Computed values

- PtSiS (space group Pbca): r2SCAN+rVV10 ΔE_f -0.83 eV/atom
- CsSc4Zr3N8 (space group No. 166): r2SCAN shear modulus 112 GPa, Young modulus 278 GPa
- Ti2BN (space group P21/m): RPBE RPBE ΔE_ads(*H) -0.77 eV
- Ag4CdAl3 (space group No. 156): PBEsol total magnetic moment per atom 0.00 μB per atom
- ScBO3 (space group No. 15): a search for hops corrected in HSE06 (with a learned potential, which alone relaxed some or all structures) HSE06 diffusion barrier for interstitial copper along the most favourable path 1.51 eV
- Mg3Rh4Tl2H (space group No. 139): PBEsol total magnetic moment per atom 0.00 μB per atom
- ordered Sr0.5Ca0.5Er3Ir7Si7 (space group No. 99): r2SCAN atomic volume 16.8 Å3/atom
- Ge2Se3 (space group No. 36): r2SCAN+rVV10 total magnetic moment per atom 0.00 μB per atom
- YThSi2 (space group Cmcm), (021) surface: r2SCAN (remark: on (021)) dissociative adsorption barrier of gas-phase N2 (r2SCAN) 0.00 eV
- Mg8TiHg6Zn (space group No. 25): r2SCAN maximum local moment m_max 1.06 μB, saturation magnetisation μ_0M_s 0.00 T, abs(P(E_F)) 0.00 %, FM stabilisation energy against the most favourable competing order -43 meV per magnetic atom
- CeGaO3 (space group Pnma): r2SCAN (remark: the magnetic order is undecided) total magnetic moment per atom 0.20 μB per atom
- NbAg3Po4 (space group P-43m): r2SCAN+rVV10 calculated energy band gap 0.93 eV
- Nb11RuSi24 (space group No. 21): r2SCAN total magnetic moment per atom 0.00 μB per atom
- RbPa3O8 (space group No. 166), (0001) surface plane: r2SCAN+rVV10 valence band maximum below the vacuum level 3.98 eV
- ordered Rb0.5K0.5Sc9Zr4O2 (space group No. 25): r2SCAN atomic volume 21.9 Å3/atom
- Pt4Bi3Sb5 (space group Pm): r2SCAN calculated energy band gap 0.00 eV